Simulation summary

Formula & Space group & Case & Theory & Remark & Result \\
\hline
Ge5Sn7 & P3m1, #156 & - & HSEsol & doubtful: the step to a band edge, which was taken from another method's bands, may not hold here & calculated direct gap Eg,dir 0.384 eV \\
Si7C9 & Pmm2, #25 & external pressure of 1.5 GPa & DFT (r2SCAN) & - & electronic DOS in a window of about ±0.4 eV centered on the Fermi energy 0.049 states/eV per atom \\
Mg2TlAlCl8 & Cmmm, #65 & - & DFT-PBEsol & - & longest Cl–neighbour distance in the first coordination sphere 2.423 angstrom \\
WMo & Cmmm, #65 & +2% equibiaxial strain in (100) & DFT-PBE & - & cell volume per atom 16.5 A^3/atom \\